First-principles data

Compound; Symmetry; Functional; Result
CsFe(HPO4)F2; C2221; r2SCAN+U and HSE06; "largest thin-film piezoelectric coefficient e31,f 0.06 C/m²; maximum energy harvesting figure of merit 0.05 GPa"
ABW-type RbAlSiO4; -; DFT-r2SCAN; "largest thin-film piezoelectric coefficient e31,f 0.39 C/m²; maximum energy harvesting figure of merit 2.6 GPa"
C3H5NO2SZn; P212121; r2SCAN+rVV10 and r2SCAN; "largest thin-film piezoelectric coefficient e31,f 0.14 C/m²; maximum energy harvesting figure of merit 0.35 GPa"
La3Ga5SiO14; P3; DFT-r2SCAN; "largest thin-film piezoelectric coefficient e31,f 2.90 C/m²; maximum energy harvesting figure of merit 22.6 GPa"
La2Fe2S5; Cmc21; r2SCAN and PBEsol+U; largest thin-film piezoelectric coefficient e31,f 0.63 C/m²
K2TiSi3O9; R3; DFT-r2SCAN; "largest thin-film piezoelectric coefficient e31,f 0.57 C/m²; maximum energy harvesting figure of merit 3.3 GPa"
Sr2BiGaS5; Cmc21; r2SCAN+rVV10 and r2SCAN; "largest thin-film piezoelectric coefficient e31,f 0.43 C/m²; maximum energy harvesting figure of merit 1.3 GPa"
Se; C2221; r2SCAN+rVV10 and r2SCAN; "largest thin-film piezoelectric coefficient e31,f 0.33 C/m²; maximum energy harvesting figure of merit 1.4 GPa"
CaAu2F12; C2; r2SCAN+rVV10 and r2SCAN; "largest thin-film piezoelectric coefficient e31,f 0.21 C/m²; maximum energy harvesting figure of merit 1.3 GPa"